Simulation summary

DFT-HSE06 predicts that Ta2Pd18In3Ga [No. 139] (remark: doubtful: it includes the strain energy of another functional's geometry) has an energy of mixing ΔE_mix (reference states: TaPd9Ga2 and TaPd9In2, both in space group I4/mmm) of 5.483 meV per atom.